PBEsol gives an In2S3 monolayer (α-In2Se3 prototype) (fixed-cell homogeneous polarization reversal path at a biaxial strain of -1%) (remark: not checked against measurements; rough) a barrier out of a deeper well on the path of 77 meV per 5-atom cell.
r²SCAN+rVV10 gives a Ga2Se3 monolayer (α-In2Se3 prototype) (fixed-cell homogeneous polarization reversal path at a biaxial strain of +2%) (remark: not checked against measurements; rough) a barrier out of a deeper well on the path of 25 meV per 5-atom cell.